{"compound": "amorphous W35Ni25P25B15", "method": "DFT (r2SCAN)", "remark": "a learned potential made the glass", "Kubo-Greenwood resistivity at 300 K [μΩ cm]": 220}
{"compound": "a-Zr₅₇Ir₂₆Ta₁₇", "method": "DFT (r2SCAN)", "remark": "a learned potential made the glass", "Kubo-Greenwood resistivity at 300 K [μΩ cm]": 162}
{"compound": "a-Ni₅₀Ti₅₀", "method": "DFT (r2SCAN)", "remark": "a learned potential made the glass", "Kubo-Greenwood resistivity at 300 K [μΩ cm]": 213}
{"compound": "a-Ni₆₇W₁₇Zr₁₆", "method": "DFT (r2SCAN)", "remark": "a learned potential made the glass; some cells are partly ordered", "Kubo-Greenwood resistivity at 300 K [μΩ cm]": 155}
{"compound": "a-Zr₅₂.₅Cu₁₇.₉Ni₁₄.₆Al₁₀Ti₅", "method": "DFT (r2SCAN)", "remark": "a learned potential made the glass", "Kubo-Greenwood resistivity at 300 K [μΩ cm]": 174}
{"compound": "amorphous Mo61Cu23Al16", "method": "DFT (r2SCAN)", "remark": "a learned potential made the glass; some cells are partly ordered", "Kubo-Greenwood resistivity at 300 K [μΩ cm]": 145}
{"compound": "a-La₄₄Ca₃₀Ti₂₆", "method": "DFT (r2SCAN)", "remark": "a learned potential made the glass; the alloy has partly unmixed", "Kubo-Greenwood resistivity at 300 K [μΩ cm]": 194}
{"compound": "non-crystalline W₃₃Ni₂₅P₂₅B₁₇", "method": "DFT (r2SCAN)", "remark": "a learned potential made the glass", "Kubo-Greenwood resistivity at 300 K [μΩ cm]": 225}
{"compound": "a-Ta₆₂Cu₃₈", "method": "DFT (r2SCAN)", "remark": "a learned potential made the glass; some cells are partly ordered", "Kubo-Greenwood resistivity at 300 K [μΩ cm]": 153}
{"compound": "a-Ni₅₂Hf₃₅Al₁₃", "method": "DFT (r2SCAN)", "remark": "a learned potential made the glass; some cells are partly ordered", "Kubo-Greenwood resistivity at 300 K [μΩ cm]": 171}
{"compound": "a-Ti₅₈Mo₂₄Si₁₂W₆", "method": "DFT (r2SCAN)", "remark": "a learned potential made the glass", "Kubo-Greenwood resistivity at 300 K [μΩ cm]": 167}
{"compound": "a-Mg₇₀Zn₃₀", "method": "DFT (r2SCAN)", "remark": "a learned potential made the glass; some cells are partly ordered", "Kubo-Greenwood resistivity at 300 K [μΩ cm]": 49.2}